First-principles data

Ru in Fm-3m, Pt on Ru's site at the intrinsic stacking fault on (111) by r²SCAN (VASP) (remark: not checked against measurements) => segregation energy at the site closest to the fault plane (negative = bound) 0.450 eV, segregation energy at the lowest-energy site near the fault (negative = bound) -0.028 eV
cubic aluminum (Al) in Fm-3m, Ge substituting for Al at the (111) coherent twin boundary by RPBE on rescaled r²SCAN geometries (VASP) (remark: not checked against measurements) => segregation energy at the site closest to the fault plane (negative = bound) -0.052 eV
cubic platinum (Pt) in Fm-3m, Pt-site Zn at the (111) ISF by r²SCAN (remark: not checked against measurements) => segregation energy at the site closest to the fault plane (negative = bound) 0.019 eV, segregation energy at the lowest-energy site near the fault (negative = bound) -0.040 eV
Ni-terminated δ-Ni$_2$Si(100) with Ag substituted for one Ni atom 0.7 Å below the surface, lattice constants ordered b < a < c, silver displaced from the site upon relaxation by BEEF-vdW on rescaled rev-vdW-DF2 geometries (remark: the same calculation in rev-vdW-DF2 missed its lab check on pure metals) => impurity segregation energy, E(this site) − E(same site type 3.8 Å deep) -1.37 eV
cubic silicon carbide (SiC) in F-43m, Si substituting for C at the (111) coherent twin boundary, rotational twin, charge state 0 by HSE06 on r²SCAN geometries (remark: not checked against measurements) => segregation energy at the site closest to the fault plane (negative = bound) 0.005 eV, segregation energy at the lowest-energy site near the fault (negative = bound) -0.020 eV
Mn in place of one Mo atom 0.7 Å below the stepped Mo(321) surface by BEEF-vdW on rescaled rev-vdW-DF2 geometries (remark: the same calculation in rev-vdW-DF2 missed its lab check on pure metals; reference state: its moment differs between functionals, so its structure may too) => impurity segregation energy, E(this site) − E(same site type 4.0 Å deep) -0.46 eV
hexagonal aluminum nitride (AlN) in P6$_3$mc, Te solute atom at an N lattice site near the I2 SF on (0001), q = +1 by PBEsol on r²SCAN geometries (remark: not checked against measurements) => dopant segregation energy at the site closest to the fault plane, taken from the side of the polar fault with the lower dopant energy, negative values meaning segregation is favored -0.121 eV
cubic rhodium metal (Rh) in Fm-3m, Ru substituting for Rh at the (111) coherent twin boundary by PBEsol on r²SCAN geometries (remark: not checked against measurements) => segregation energy at the site closest to the fault plane (negative = bound) -0.029 eV
cubic gallium arsenide (GaAs) in F-43m, Ge substituting for Ga at the (111) coherent twin boundary, rotational twin, charge state +1 by HSE06 on r²SCAN geometries (VASP) (remark: not checked against measurements; uncertain by about 0.005 eV from the potential step across the fault) => dopant segregation energy at the site closest to the fault plane, taken from the side of the polar fault with the lower dopant energy, negative values meaning segregation is favored -0.003 eV, dopant segregation energy at the most favorable site near the fault, taken from the side of the polar fault with the lower dopant energy, negative values meaning segregation is favored -0.006 eV
Ge in Fd-3m, Se on Ge's site at the coherent twin boundary on (111), charge 0 by r²SCAN (VASP) (remark: not checked against measurements) => segregation energy at the site closest to the fault plane (negative = bound) -0.099 eV, segregation energy at the lowest-energy site near the fault (negative = bound) -0.195 eV, change in fault energy per 1% of sites, estimated for a dilute random solid solution -5.2 mJ/m²
hexagonal gallium nitride (GaN) in P6$_3$mc, nitrogen vacancy at the (0001) I2 stacking fault, q = +1 by PBEsol on r²SCAN geometries (remark: not checked against measurements) => dopant segregation energy at the site closest to the fault plane, taken from the side of the polar fault with the lower dopant energy, negative values meaning segregation is favored 0.054 eV, dopant segregation energy at the most favorable site near the fault, taken from the side of the polar fault with the lower dopant energy, negative values meaning segregation is favored 0.022 eV
Br in place of one Ni atom 3.3 Å below the Ni/Si-terminated NiSi(010) surface, axes b < a < c by r²SCAN+rVV10 on rescaled rev-vdW-DF2 geometries (remark: the same calculation in rev-vdW-DF2 missed its lab check on pure metals; metastable, as a structure with a displaced host atom lies lower; reference state: metastable, as a structure with a displaced host atom lies lower) => impurity segregation energy, E(this site) − E(same site type 5.0 Å deep) -0.34 eV
Al-terminated θ-CuAl$_2$(001) slab with one Ge-for-Al substitution in its top atomic layer by BEEF-vdW on rescaled rev-vdW-DF2 geometries (remark: the same calculation in rev-vdW-DF2 missed its lab check on pure metals; reference state: not fully relaxed; reference state: run without spin, though it may be magnetic) => impurity segregation energy, E(this site) − E(same site type 4.7 Å deep) -0.50 eV
cubic cadmium telluride (CdTe) in F-43m, Cd-site Cu at the (111) ISF, q = -1 by r²SCAN (remark: not checked against measurements) => dopant segregation energy at the site closest to the fault plane, taken from the side of the polar fault with the lower dopant energy, negative values meaning segregation is favored 0.039 eV, dopant segregation energy at the most favorable site near the fault, taken from the side of the polar fault with the lower dopant energy, negative values meaning segregation is favored 0.023 eV
Zr in P63/mmc, Cd on Zr's site at the I2 stacking fault on (0001) by r²SCAN (remark: not checked against measurements) => segregation energy at the site closest to the fault plane (negative = bound) -0.163 eV, segregation energy at the lowest-energy site near the fault (negative = bound) -0.182 eV
cubic gallium antimonide (GaSb) in F-43m, Sb-site O at the (111) ISF, q = +1 by HSE06 on r²SCAN geometries (remark: not checked against measurements) => dopant segregation energy at the site closest to the fault plane, taken from the side of the polar fault with the lower dopant energy, negative values meaning segregation is favored -0.037 eV